Simulation summary

At the LDA on r2SCAN+rVV10 geometries level, the ZrN/Al$_{0.67}$Sc$_{0.33}$N/ZrN stack in short circuit ((0001)-oriented wurtzite film, Zr-terminated (111) electrodes) (8 cation planes in the film, cation-ordered with zigzag chains of the minority species, lattice mismatch taken up by straining the rock-salt ZrN, sharp-interface monodomain model) (remark: the same calculation in HSE06 missed its lab check; a band edge may be pinned at the Fermi level) shows an electron injection barrier at the electrode from which the polarization points away of 0.58 eV, an n-type Schottky barrier with polarisation pointing towards the interface of 0.18 eV, a Schottky barrier for holes Φ$_{Bp}$ (P away from the contact) of 2.09 eV and a φ$_{Bp}$ at the interface where P points from the film into the electrode of 2.49 eV.

At the RPBE//rev-vdW-DF2 level, surface-bound CH$_3$CH$_2$CH$_2$CH on silicon-terminated CoSi$_2$(111) (remark: the same calculation in rev-vdW-DF2 missed its lab check) shows a ΔE$_{form}$ (ref. CH$_4$(g) and H$_2$(g)) of 3.66 eV.